First-principles data

Q: What does r²SCAN give for MnCuZn$_{4}$ [P4/mmm, tetragonal]?
A: The formation energy is -0.07 eV/atom.

Q: What does r²SCAN give for Cu$_{3}$Ag$_{2}$ [P4/nmm, tetragonal]?
A: The bulk modulus is 128 GPa.

Task: estimate the r2SCAN+rVV10 shifted to the HSE06 gap result for TlPuBr6 [R-3].
Answer: computed onset above band gap 0.05 eV, onset of direct absorption at 10 per μm 1.70 eV, direct absorption at 589 nm 12 per μm and efficiency of an ideal solar cell 0.5 μm thick by direct absorption 31.0 %

Task: estimate the r²SCAN result for MgCu$_{2}$Zn$_{10}$ [Fmmm, orthorhombic].
Answer: absorption of a small sphere in water (400 to 700 nm) 8.8 μm²/μm³ and absorption of a small sphere in water (700 to 1350 nm) 2.0 μm²/μm³

Q: What does r²SCAN give for Zn$_{3}$GaRhO$_{6}$ [R3m, rhombohedral]?
A: The mean electron effective mass is 0.35 m_e.

Q: What does r²SCAN give for Co4B3 [Pnma]?
A: The nearest neighbours (B–B) is 1.85 Å and the nearest neighbours (Co–B) is 1.98 Å.

Task: estimate the r²SCAN result for SrMg$_{4}$AgIn$_{2}$ [R$\bar{3}$m, rhombohedral].
Answer: interband ε2 (3 eV) 8.3 and interband ε2 (5 eV) 1.6

Q: What does r²SCAN give for Li3MnV2Se6 [C2/m]?
A: The field gradient Vzz (Mn) is -0.66 ×10²¹ V/m², the field gradient's asymmetry (Mn) is 0.75, the quadrupole coupling size (Mn) is 5.23 MHz, the highest NQR line (Mn) is 1.44 MHz, the field gradient Vzz (V) is 3.23 ×10²¹ V/m² and the field gradient's asymmetry (V) is 0.31.

Q: What does r²SCAN give for Ba$_{2}$AgAu$_{3}$Al$_{4}$ [P$\bar{4}$m2, tetragonal]?
A: The colour CIELAB (L*) is 84, the colour CIELAB (a*) is -2, the colour CIELAB (b*) is 4 and the colour CIELAB (C*) is 5.

Q: What does r²SCAN give for Mg$_{2}$In$_{3}$Ga$_{2}$ [P$\bar{1}$, triclinic]?
A: The interband ε2 (3 eV) is 12 and the interband ε2 (5 eV) is 2.1.

Task: estimate the r²SCAN result for AgCrSe$_{2}$ [R$\bar{3}$m, rhombohedral].
Answer: electron mass (in the ab plane) 0.41 m_e and electron mass (along c) 14 m_e

Task: estimate the HSE result for SrBe3O4 [P-62c].
Answer: computed least direct gap 5.73 eV and computed band gap with spin-orbit coupling 5.72 eV